## orthorhombic ZrSb (space group #63)
r²SCAN results
lattice parameter along the a axis: 3.844 Å
lattice constant b: 10.49 Å
length of lattice vector c: 14.14 Å
density: 7.445 g cm⁻³
mean nearest-neighbour (NN) spacing: 2.897 Å
minimum atomic pair distance r_min: 2.848 Å

## rhombohedral Al₂Ti₃Hf₂C₃ (space group #166)
r²SCAN results
lattice parameter along the a axis: 3.158 Å
length of lattice vector c: 49.44 Å

## In4P2AsSb (space group P3m1)
r²SCAN results
lattice parameter along the a axis: 4.315 Å
length of lattice vector c: 14.23 Å
density: 5.195 g cm⁻³
mean nearest-neighbour (NN) spacing: 2.615 Å
minimum atomic pair distance r_min: 2.572 Å

## tetragonal Ni₆PtFe₇ (space group #123), substitutional Mn on the Fe site (site 1 of 4), 7.14% Mn
PBEsol results
lattice parameter along the a axis: 2.529 Å
length of lattice vector c: 24.61 Å
average distance from the dopant site to its 12 nearest neighbors: 2.558 Å
ΔV_atom/V_atom: 0.136 %

## triclinic Ga₈N₃P₃Sb₂ (space group #1), substitutional O on the N site (site 3 of 3), 1 in 6
r²SCAN results
lattice parameter along the a axis: 3.928 Å
lattice constant b: 6.989 Å
length of lattice vector c: 12.30 Å
average distance from the dopant site to its 4 nearest neighbors: 2.152 Å
ΔV_atom/V_atom: 3.216 %

## tetragonal Rh₁₁AlTa₄ (space group #139)
r²SCAN results
lattice parameter along the a axis: 7.837 Å
length of lattice vector c: 7.548 Å

## Zn2SeTe (space group P3m1)
HSE06 results
lattice parameter along the a axis: 4.186 Å
length of lattice vector c: 6.872 Å

## trigonal Co₇Rh₆Ir (space group #156), substitutional Cu on the Co site (site 7 of 7), 14.3% Cu
PBEsol results
lattice parameter along the a axis: 2.622 Å
length of lattice vector c: 29.00 Å
average distance from the dopant site to its 12 nearest neighbors: 2.594 Å
ΔV_atom/V_atom: 0.671 %